Calculated properties

With LAK on r2SCAN geometries, we obtain for an In atom (bonded to 5 O at 2.07 to 2.17 Å) in low-density a-InGaZnO₄ model with ρ = 4.75 g·cm⁻³ (defect-free, quenched sample 8) (remark: such values missed their lab check, which had only other elements; a learned potential made the glass) a quadrupole coupling C_Q of ¹¹⁵In of -107 MHz.